Calculated properties

We ran r2SCAN meta-GGA on CoGaB (Pmma) and found that its magnetic moment is 0.00 μB per atom.
When VO (P2/c) is calculated with r2SCAN+U, the magnetic moment is 0.00 μB per atom.
When BeSnN$_2$ (I$\bar{4}$2d) is calculated with the learned potential PET-MAD, at its own relaxed structure and not DFT's, the volume in a learned potential, at its own relaxed structure is 11.03 Å³ per atom, the formation energy in a learned potential, at its own relaxed structures is -0.426 eV per atom and the energy above rivals in a learned potential, at its own relaxed structures is 86 meV per atom.
When HfTa$_2$W$_3$ (R3m) is calculated with r2SCAN meta-GGA, the bulk modulus is 233 GPa.
When InZr$_3$N$_5$ (Cmcm) is calculated with r2SCAN meta-GGA, the density is 6.83 g/cm³, the energy above competing phases is 90 meV/atom and the cohesive energy is 6.16 eV/atom.
We ran r2SCAN meta-GGA on Ca$_2$MoO$_4$ (Pbam) and found that its largest atomic moment is 1.08 μB, its magnetisation is 0.26 T and its lead of parallel spins over the best other order is 3.5 meV per magnetic atom.
We ran r2SCAN meta-GGA on TiCrSi$_2$ (Pmn2$_1$) and found that its formation energy is -0.43 eV per atom.
When Ag$_3$V$_4$O$_{12}$ (C2) is calculated with r2SCAN meta-GGA, the largest atomic moment is 0.26 μB, the magnetisation is 0.04 T, the size of the spin polarisation at Fermi level is 100 % and the lead of parallel spins over the best other order is 10 meV per magnetic atom.
When ScAlNb2Te6 (P1) is calculated with r2SCAN+rVV10 (remark: the magnetic order is undecided), the magnetic moment is 0.01 μB per atom.
We ran r2SCAN meta-GGA on Ti11CrGa6 (P-31m) and found that its density is 5.82 g/cm³, its energy above competing phases is 39 meV/atom, its cohesive energy is 4.42 eV/atom and its states at Fermi level is 0.56 per eV per atom.
When SrAg$_5$Bi$_3$ (P3) is calculated with r2SCAN meta-GGA, the magnetic moment is 0.00 μB per atom.
We ran r2SCAN+rVV10 on Pt$_4$CuSb$_3$ (Pbam) and found that its magnetic moment is 0.00 μB per atom.